Simulation summary

tetragonal BiIn [P4/nmm], (001)-plane biaxial strain: +2.4%, cell clamped out of plane | r2SCAN-L | theoretical VBM–CBM gap 0.00 eV
rhombohedral ordered CdS₀.₂₅Se₀.₇₅ [R3m] | MGGAC | theoretical VBM–CBM gap 1.76 eV
IrAl3 [P2/c] | GGA-PBEsol | theoretical VBM–CBM gap 0.00 eV
rhombohedral ordered Si₀.₅Ge₀.₅ [R-3m], +0.75% (0001) biaxial strain | HSE06 hybrid DFT | theoretical VBM–CBM gap 1.02 eV [experiment: Si0.5Ge0.5 (alloy, amorphous): optical gap 1.45 eV (film, hydrogenated a-Si,Ge:H, about 50 at.% Ge, glow discharge, Tauc plot)]
orthorhombic CuPtTi₄ [Cmmm] | BEEF-vdW | theoretical VBM–CBM gap 0.00 eV
tetragonal CrMgO₄ [I4₁/amd] | HSE06 hybrid DFT | theoretical VBM–CBM gap 3.20 eV
trigonal Hf₂N₃Y [P-3m1] | DFT-LDA | theoretical VBM–CBM gap 0.00 eV
Ge4SSeTe2 [R3m], -1.5% biaxial strain in the (0001) plane, other dimensions held | HSE06 hybrid DFT | theoretical VBM–CBM gap 0.38 eV